DFT results

GGA-PBE predicts that the (001) face of orthorhombic Co2P (13.1 Å film) has a work function of 4.86 eV.